DFT-PBEsol run on intermetallic Pd10CdIn (C2/m) (remark: doubtful: it relaxed to a cell whose proportions differ from the given one's by over 8%) finished: incompressibility = 182 GPa
DFT-r2SCAN run on Na2SiTeO6 (R3) (remark: doubtful) finished: hole effective mass m_h* harmonically averaged over directions = 5.542 mₑ
DFT (LDA) run on CsLiTe (cesium lithium telluride) (P4/nmm) (remark: without LO-TO splitting) finished: highest optical phonon frequency at Γ = 320 cm⁻¹
SevenNet-0 (machine-learned potential) run on Ba3Ti2O7 (barium titanium oxide) (Fmm2) finished: atomic volume = 15.0 Å^3/atom
WC run on Au3Ge (gold germanide) (Pm-3m) (remark: doubtful) finished: Fermi-surface average of v_F = 8.880 10⁵ m/s
PET-OMat-S (machine-learned potential) run on HgTl2PbBr4 (mercury thallium lead bromide) (C2/m) finished: Hill shear modulus = 4.97 GPa, Hill-averaged Young's modulus = 12.79 GPa, ν_VRH = 0.287, polycrystalline longitudinal elastic wave velocity v_l = 1.621 km/s, polycrystalline transverse sound velocity = 0.885 km/s, Debye temperature (elastic) = 88.06 K
DFT-HSE06 run on Heusler ScCu2In (Fm-3m), +2% biaxial strain parallel to (001) finished: lowest ω_opt(Γ) (< 0 if imaginary) = 111.2 cm⁻¹
B3LYP run on Zn3SSe2 (I-4m2), +2.4% biaxial strain parallel to (001), zero out-of-plane strain finished: calculated band-gap energy = 2.65 eV
r²SCAN-L run on PtRhB2 (platinum rhodium boride) (I-4m2), at p = 4.5 GPa finished: near-Fermi-level density of states (DOS, window half-width ≈ 0.2 eV) = 0.490 states/eV per atom, Fermi-surface average of v_F = 4.594 10⁵ m/s
DFT-HSE06 run on Ti2CAs (R-3m) finished: calculated band-gap energy = 0.00 eV
DD-r²SCANH run on ScLiSSe (R3m) finished: calculated E_g^dir = 3.499 eV
DFT-r2SCAN run on PtSi2 (platinum silicide) (Fm-3m) (remark: doubtful) finished: Fermi-surface average of v_F = 7.812 10⁵ m/s
DFT-PBEsol run on Al4NAs2Sb (I-42m), at p = 0.5 GPa (remark: without LO-TO splitting) finished: highest optical phonon frequency at Γ = 591 cm⁻¹
DFT-PBEsol run on Mg4ZnS4Te (I-4) finished: single-crystal elastic constant C44 = 26.81 GPa, highest Gamma-point phonon wavenumber of the calculated cell = 341.8 cm⁻¹, ΔH_mix relative to Zn5S4Te (I-4) and Mg5S4Te (I-4) = 18.00 meV atom⁻¹, ν_VRH = 0.352, polycrystalline longitudinal elastic wave velocity v_l = 5.212 km/s, polycrystalline transverse sound velocity = 2.492 km/s
DFT-PBEsol run on Pb5S4Se (I4/mmm) finished: calculated E_g^dir = 0.154 eV
PBEsol+DMFT run on SrCr2C2 (strontium chromium carbide) (I4/mmm) finished: largest persistent d-electron local moment in the paramagnet = 0.554 μB, largest equal-time local magnetic moment of any d shell = 1.958 μB, effective mass enhancement = 1.486
DFT-HSE06 run on CuZnHgBSe4 (I-4) finished: electron band mass = 0.13 mₑ
DFT-r2SCAN run on intermetallic TiFe5 (F-43m), at p = 5 GPa (remark: doubtful; without LO-TO splitting) finished: highest optical phonon frequency at Γ = 465 cm⁻¹
DFT (LDA) run on Cu3Au-type TiIr3, +1% biaxial strain parallel to (001) finished: lowest ω_opt(Γ) (< 0 if imaginary) = 130.7 cm⁻¹
DFT-PBEsol run on AlB2PAs2 (Imm2) finished: longest Al–neighbour distance in the first coordination sphere = 2.439 angstrom
DFT-HSE06 run on KClF (I4/mmm) finished: cell parameter a = 3.806 angstrom, cell length c = 18.93 angstrom, density ρ = 2.266 g/cm3, average nearest-neighbour interatomic distance = 2.386 angstrom, mean separation ⟨d⟩ between potassium and its 5 closest neighbors = 2.686 angstrom
DFT-PBEsol run on Ga7P2Sb5 (R3m) (remark: without LO-TO splitting) finished: highest optical phonon frequency at Γ = 348 cm⁻¹
DFT-PBEsol run on InAl3P3As (Pmm2), same cell size and shape as GaAl3P3As finished: calculated E_g^dir = 1.349 eV
DFT-PBEsol run on intermetallic VAu (P4/nmm), same cell size and shape as TiAu finished: magnetization M = 0.32 μB/atom